We ran hybrid DFT (HSE06) on TlMoOCl$_4$ (C2) (-1.5% biaxial strain in the (100) plane) and found that its calculated energy band gap is 1.61 eV.
When W$_2$YB$_6$ (P6/mmm) is calculated with r2SCAN+rVV10, the calculated energy band gap is 0.00 eV.